Formula	Space group	Method	Result
SnPu3Li3S8	R-3m	DFT-r2SCAN	closest Sn–S contact distance 2.60 angstrom; closest Li–S contact distance 2.72 angstrom; closest Pu–S contact distance 2.77 angstrom
Mg2TeS4	Fdd2	DFT-r2SCAN	electron effective mass along the b axis 0.32 m₀; effective electron mass in the a direction 0.41 m₀; electron effective mass along c 0.79 m₀
AsTe2	P21	r2SCAN+rVV10	energy separation ΔE to the next valence band 0.02 eV
SrTl4Cl6	R-3c	r2SCAN+rVV10	electron occupation of the 6s subshell per thallium atom 1.9; occupied Tl 6s band center relative to the valence band maximum -3.18 eV; electron occupation of the 6p subshell per thallium atom 0.7; electron occupation of the 3p subshell per chlorine atom 5.6; occupied Cl 3p band center relative to the valence band maximum -1.72 eV